First-principles data

| compound | space group | system | theory | remark | result | experiment |
|---|---|---|---|---|---|---|
| Ba4Ta2O9 | P63/m | - | DFT-r2SCAN | - | calculated Eg 4.59 eV | - |
| Ga4GeC4 | P63mc | - | r2SCAN+rVV10 | - | calculated Eg 0.93 eV | - |
| Ca3GaAs3 | Pnma | - | r2SCAN+rVV10 | - | magnetization M 0.00 Bohr magnetons per atom | - |
| Ni7Ge4 | Cmcm, #63 | - | DFT-r2SCAN | - | average energy of a set of vacancies 0.23 eV | - |
| Cu6Zn3Sn3Se4S8 | Cm, #8 | Ni_{Cu} | the study of a defect (r2SCAN, along one configuration coordinate) | - | width of the acceptor-related luminescence band at room temperature 0.18 eV | - |
| PbFCl-type PrOCl | P4/nmm | - | r2SCAN+rVV10 | - | ΔHf -3.44 eV per atom | formation enthalpy -1014 kJ/mol (298 K) |
| CuPS | Pnma, #62 | - | DFT-r2SCAN | - | elongation ratio of the Wulff shape 1.07; flatness of the minimum-surface-energy crystal shape 1.099; fraction of the Wulff shape covered by the predominant {hkl} family 37 %; area-averaged γ of the equilibrium crystal shape (ECS) 0.51 J/m²; formation energy E_f of 5 nm NPs -0.224 eV per atom; equilibrium morphology sphericity 0.89 | - |
| LiNb5Ru6 | Immm | - | DFT-r2SCAN | - | atomic volume 15.2 A^3/atom | - |
| MgHg4Se5 | I-4m2 | interstitial F | a hydrogen-like model (on r2SCAN+rVV10's band mass) | a hydrogen-like estimate | acceptor ionization energy 0.02 eV; depth of the defect's deepest level from the nearer band edge 0.02 eV | - |
| (20-21)-oriented Hf2S surface | P6_3/mmc, #194 | - | DFT-r2SCAN | - | specific surface energy 1.89 J/m² | - |
| Sc4Ni3Ru | Im-3m | - | DFT-r2SCAN | - | atomic volume 15.8 A^3/atom | - |
| CaMg9Au2 | I4_1/amd, #141 | - | DFT-r2SCAN | - | magnetization M 0.00 Bohr magnetons per atom | - |
| HgBeTe2 | I-42d, #122 | - | HSE06 with spin-orbit coupling where it matters, at 300 K | - | HSE06 hole DOS mass 0.54 m_e | - |
| (110)-oriented La2GaN surface | Cmcm, #63 | - | DFT-r2SCAN | - | specific surface energy 0.85 J/m² | - |
| (112)-oriented RuCuBe2 surface | P4/mmm, #123 | - | DFT-r2SCAN | - | specific surface energy 2.75 J/m² | - |
| In2Ti2O7 | C2/m | (110) surface | DFT-r2SCAN | - | adsorption energy for H2O bound to a cationic metal or metalloid centre -1.06 eV; adsorption energy for CO bound to a cationic metal or metalloid centre -0.38 eV; cation-site adsorption energy of CO relative to that of H2O 0.68 eV | - |
| MnP-type NiSi | Pnma, #62 | - | DFT-r2SCAN | - | crystallographic density Dx 6.06 g cm⁻³; E_compound − E_competing phases -28 meV atom⁻¹; E_coh per atom 5.14 eV per atom; total density of states (TDOS) at EF 0.25 per eV per atom | density 5.927 g/cm³ (X-ray) |
| FeNbO4 | I41md | - | DFT-r2SCAN | - | crystallographic density Dx 5.31 g cm⁻³; E_compound − E_competing phases 32 meV atom⁻¹; E_coh per atom 6.10 eV per atom | - |
| BiVSb14Te24 | Cm, #8 | - | r2SCAN+rVV10 | the magnetic order is undecided | magnetization M 0.05 Bohr magnetons per atom | - |
| Y3AlO6 | Cmc2_1, #36 | - | evGW0 | - | calculated Eg 7.02 eV | - |
| GeSi3Te4 | Pm-3m, #221 | - | r2SCAN+rVV10 | - | B0 54 GPa | - |
| (102)-oriented La2PdCu5 surface | P2_1/m, #11 | - | DFT-r2SCAN | - | specific surface energy 1.17 J/m² | - |
| SrPd6Ga4 | P-6m2, #187 | - | r2SCAN+rVV10 | - | ΔHf -0.74 eV per atom | - |
| (10-10)-oriented AlSiO3 surface | P-31m, #162 | - | band alignment in G0W0 (on r2SCAN's bands) | - | ionisation energy of the most stable surface (G₀W₀) 8.06 eV; one-shot GW electron affinity at the most stable facet -0.40 eV | - |